{"formula": "ordered AlP0.5As0.5(100) surface", "sg": "Pmn2_1", "case": "7.9 Å thick layer", "xc": "GGA-PBEsol", "surface energy [J/m2]": 0.88}
{"formula": "ordered Cd0.25Mg0.75O(010) surface", "sg": "Cm", "case": "6.7 Å thick layer", "xc": "MACE-MPA-0+D3(BJ) (machine-learned potential)", "surface energy [J/m2]": 1.41}
{"formula": "iron palladium (FePd)", "sg": "R-3m", "case": "(11-20)-oriented surface, 6.7 Å thick layer", "xc": "MEAM (force field)", "surface energy [J/m2]": 2.03}
{"formula": "Pb3S2Se(11-20) surface", "sg": "P-3m1", "case": "8.4 Å thick layer", "xc": "GGA-PBE", "remark": "doubtful: it includes the strain energy of another functional's geometry", "surface energy [J/m2]": 0.23}
{"formula": "ZnMnF2Cl2(100) surface", "sg": "Cmmm", "case": "6.8 Å thick layer", "xc": "GGA-PBEsol", "surface energy [J/m2]": 0.19}
{"formula": "NbTaTiC3(010) surface", "sg": "Imm2", "case": "8.8 Å thick layer", "xc": "GGA-PBE", "remark": "doubtful: it includes the strain energy of another functional's geometry", "surface energy [J/m2]": 1.40}
{"formula": "CuZnS2", "sg": "P3m1", "case": "(11-20) surface, 5.5 Å film", "xc": "PET-OMat-S (machine-learned potential)", "surface energy [J/m2]": 0.45}
{"formula": "ordered Mg0.5Zn0.5Se(11-20) surface", "sg": "P3m1", "case": "8.2 Å thick layer", "xc": "DFT-LDA", "remark": "doubtful: it includes the strain energy of another functional's geometry", "surface energy [J/m2]": 0.52}
{"formula": "InGa4As5", "sg": "Imm2", "case": "(100) surface, 6.2 Å film", "xc": "SevenNet-l3i5 (machine-learned potential)", "surface energy [J/m2]": 0.54}
{"formula": "Al3Cu2Ag(110) surface", "sg": "P2/m", "case": "4.8 Å thick layer", "xc": "DFT-LDA", "remark": "doubtful: it includes the strain energy of another functional's geometry", "surface energy [J/m2]": 0.94}
{"formula": "θ-Al2O3", "sg": "C2/m", "case": "(001) surface, 16.4 Å film", "xc": "GGA-PBEsol", "surface energy [J/m2]": 1.70, "measured": "Al2O3 (phase not stated): mean surface energy 0.905 J/m² (face)"}
{"formula": "ZrNbZn2", "sg": "Amm2", "case": "(010) surface, 7.9 Å film", "xc": "r²SCAN", "remark": "doubtful: it includes the strain energy of another functional's geometry", "surface energy [J/m2]": 1.75}
{"formula": "Zn2CdS2Se(100) surface", "sg": "Imm2", "case": "7.9 Å thick layer", "xc": "Stillinger-Weber (force field)", "surface energy [J/m2]": 0.99}
{"formula": "NbTa2Si6(001) surface", "sg": "C222", "case": "13.2 Å thick layer", "xc": "rev-vdW-DF2", "remark": "doubtful: it includes the strain energy of another functional's geometry", "surface energy [J/m2]": 2.70}
{"formula": "Al6Co2CuIr3(10-10) surface", "sg": "P-3m1", "case": "10.9 Å thick layer", "xc": "MACE-MPA-0 (machine-learned potential)", "surface energy [J/m2]": 2.07}
{"formula": "N-melilite (Y2Si3N4O3)", "case": "(100)-oriented surface, 3.8 Å thick layer", "xc": "r²SCAN", "remark": "doubtful: it includes the strain energy of another functional's geometry", "surface energy [J/m2]": 1.97}
{"formula": "Al2GaP3(010) surface", "sg": "Imm2", "case": "17.4 Å thick layer", "xc": "PBE+D3(BJ)", "remark": "doubtful: it includes the strain energy of another functional's geometry", "surface energy [J/m2]": 1.20}
{"formula": "Al2NP(11-20) surface", "sg": "P3m1", "case": "3.5 Å thick layer", "xc": "GGA-PBE", "surface energy [J/m2]": 0.34}
{"formula": "Cu2InAlO4", "sg": "C2/m", "case": "(010) surface, 4.6 Å film", "xc": "WC", "remark": "doubtful: it includes the strain energy of another functional's geometry", "surface energy [J/m2]": 1.25}
{"formula": "TiTaRu2", "sg": "Fm-3m", "case": "(110) surface, 8.8 Å film", "xc": "GGA-PBE", "remark": "doubtful: it includes the strain energy of another functional's geometry", "surface energy [J/m2]": 2.23}
{"formula": "ordered GaP0.8As0.2(100) surface", "sg": "Imm2", "case": "7.9 Å thick layer", "xc": "MACE-MPA-0 (machine-learned potential)", "surface energy [J/m2]": 0.68}
{"formula": "MoTiN2(10-10) surface", "sg": "P-3m1", "case": "12.2 Å thick layer", "xc": "GGA-PBEsol", "remark": "doubtful: it includes the strain energy of another functional's geometry", "surface energy [J/m2]": 2.29}
{"formula": "tetragonal perovskite strontium hafnate(100) surface", "case": "11.6 Å thick layer", "xc": "GGA-PBE", "surface energy [J/m2]": 1.16}
{"formula": "delta-H4NBr(110) surface", "case": "14.0 Å thick layer", "xc": "PBE+D3", "surface energy [J/m2]": 0.31}
{"formula": "CuScP2(100) surface", "sg": "P4/nmm", "case": "5.4 Å thick layer", "xc": "GGA-PBE", "surface energy [J/m2]": 1.40}
{"formula": "CuNiSe2S2(110) surface", "sg": "P2/m", "case": "11.6 Å thick layer", "xc": "GGA-PBEsol", "surface energy [J/m2]": 0.30}
{"formula": "ZnSiN2", "sg": "R3m", "case": "(11-20) surface, 6.1 Å film", "xc": "GGA-PBEsol", "surface energy [J/m2]": 1.27}
{"formula": "PtNa2H6(110) surface", "sg": "Fm-3m", "case": "7.7 Å thick layer", "xc": "DFT-LDA", "remark": "doubtful: it includes the strain energy of another functional's geometry", "surface energy [J/m2]": 0.34}
{"formula": "Ga5N2P2As(11-20) surface", "sg": "R3m", "case": "5.4 Å thick layer", "xc": "r²SCAN", "remark": "doubtful: it includes the strain energy of another functional's geometry", "surface energy [J/m2]": 0.62}
{"formula": "ordered Ga0.5Al0.5N(010) surface", "sg": "Cm", "case": "6.3 Å thick layer", "xc": "PET-OMAD-S (machine-learned potential)", "surface energy [J/m2]": 2.06}
{"formula": "anti-CdI2-type dititanium oxide(10-10) surface", "sg": "P-3m1", "case": "12.9 Å thick layer", "xc": "GGA-PBE", "surface energy [J/m2]": 2.61}
{"formula": "RbFe2As2", "sg": "I4/mmm", "case": "(101) surface, 3.6 Å film", "xc": "MACE-MPA-0 (machine-learned potential)", "surface energy [J/m2]": 0.82}